First-principles data

monoclinic ordered In$_{0.75}$Al$_{0.25}$N in Cm, #8 / r²SCAN / mean distance from Al to its 4 nearest neighbours 1.925 Å
orthorhombic ordered Al$_{0.125}$In$_{0.125}$Ga$_{0.75}$Sb$_{0.75}$As$_{0.25}$ in Imm2, #44 / r²SCAN / mean distance from Al to its 4 nearest neighbours 2.630 Å